Simulation summary

crystal, symmetry, case, functional, remark, result
PdNb2Te6, -, sheet, DFT-r2SCAN, -, density of states within about 0.2 eV of the Fermi level 0.250 states/eV per atom
AsAu₂KO₄, "I222, #23", -, DFT-HSE06, -, calculated smallest direct gap 2.376 eV; hole mass (harmonic mean over directions) 0.872 m_e
C₅Hf₄Nb, "I4/m, #87", -, SevenNet-l3i5 (machine-learned potential), -, shear modulus (Hill average) 172.0 GPa; Young's modulus (Hill average) 420.9 GPa; elastic constant C11 510.6 GPa; elastic constant C12 132.9 GPa; elastic constant C13 116.9 GPa; elastic constant C33 528.5 GPa
Heusler Co2MnGa, Fm-3m, -, DFT-PBEsol, -, bulk modulus 219 GPa
MoOBr₂ (molybdenum(IV) oxybromide), "C2/m, #12", -, PBEsol+DMFT, -, largest lasting moment of a d shell in the paramagnet 0.232 μB; largest instantaneous moment of a d shell 1.720 μB; mass enhancement of the quasiparticles 1.268
Mg₂Pb₃S₃Se₂, "Imm2, #44", -, DFT-r2SCAN, -, electron effective mass 0.30 electron masses
Ag2AlGaO4, P2/m, -, DFT-PBEsol, -, electron effective mass 0.41 electron masses
NaCaSb, F-43m, -, MS2, -, formation energy -0.8 eV per atom
Cd₂Fe₃Ga, "P4/mmm, #123", -, DFT (LDA), doubtful: it relaxed to a cell whose proportions differ from the given one's by over 8%, volume 13 Å³ per atom
Mg₃Pb₅S₈, "R3m, #160", -, DFT-r2SCAN, -, volume 30 Å³ per atom
Mo3VSe4Te4, Pm, -1.5% uniaxial strain along [010], rev-vdW-DF2, -, "density of states within about 0.4 eV of the Fermi level 0.412 states/eV per atom; energy relative to the unstrained cell 1.856 meV/atom; uniaxial stress, positive in tension -1.635 GPa"
Au₅Mg₃PdZn₃, "Imm2, #44", -, DFT (LDA), -, calculated band gap 0.0 eV
BaLi2Ga, R-3m, -, vdW-DF-C09, without LO-TO splitting, highest zone-center phonon 361 cm⁻¹
Al₂BiLaO₆, "Imm2, #44", -, DFT-r2SCAN, -, electron effective mass 0.38 electron masses
V6GaRh, Pm-3, -, DFT-r2SCAN, -, volume 13 Å³ per atom
S₈SnTi₂Zr, "C2/m, #12", -, DFT-r2SCAN, -, density of states within about 0.4 eV of the Fermi level 0.124 states/eV per atom
In₉Ir₂Sr, "P6/mmm, #191", +2.4% (11-20) biaxial strain, SG4, -, density of states within about 0.4 eV of the Fermi level 0.330 states/eV per atom
AuCu₂₁Ir₂, "P2/m, #10", -, DFT-PBEsol, -, volume 12 Å³ per atom
As3S3O2, I4/mmm, -, r2SCAN+D3(BJ), -, volume 16 Å³ per atom
InMnPtTi, "F-43m, #216", -, PET-OMat-S (machine-learned potential), without LO-TO splitting, highest zone-center phonon 209 cm⁻¹
TiNBr (titanium nitride bromide), "R-3m, #166", -, HSE06+D3(BJ), -, calculated smallest direct gap 2.289 eV
Nb8V, I4/mmm, -, PET-MAD-S 1.6 (machine-learned potential), -, formation energy 0.0 eV per atom
FePd₅Sb, "P4/mmm, #123", -2.25% strain applied along the [110] axis, PBEsol+DMFT, -, largest lasting moment of a d shell in the paramagnet 3.052 μB; largest instantaneous moment of a d shell 3.146 μB
Ge₃InO, "Cmcm, #63", -, MACE-MPA-0 (machine-learned potential), -, lowest optical phonon at the zone centre (negative if imaginary) -189.5 cm⁻¹
GaAl5SbAs5, Pmm2, -, r2SCAN+rVV10, doubtful: it includes the strain energy of another functional's geometry, formation energy -0.5 eV per atom
MoW₇, "P4/mmm, #123", -, DFT-HSE06, -, calculated band gap 0.0 eV
CuMo₂Nb₃, "P4/mmm, #123", -, DFT-r2SCAN, -, bulk modulus 201 GPa
AgIn₂Ni₃Zr₂, "P-4m2, #115", -, SevenNet-0 (machine-learned potential), doubtful: it relaxed to a cell whose proportions differ from the given one's by over 8%, formation energy -0.3 eV per atom
Zn2Ga3AlO8, R-3m, +3.6% shear strain between [1-100] and [0001], mBJ, doubtful, hole mass (harmonic mean over directions) 2.027 m_e
HfInZr₄, "Cmmm, #65", -, HSE12s+SOC, -, density of states within about 0.2 eV of the Fermi level 0.981 states/eV per atom
Bi₂F₈Fe, "C2/m, #12", +1.5% (001) biaxial strain, DFT-HSE06, -, longest distance from Bi to its first shell of neighbours 2.824 Å; strain normal to the (001) plane -1.606 %
Fe5Al3, Cmmm, "+1.5% uniaxial strain along [001], other dimensions held", BEEF-vdW, doubtful, "energy relative to the unstrained cell 2.781 meV/atom; uniaxial stress, positive in tension -0.068 GPa"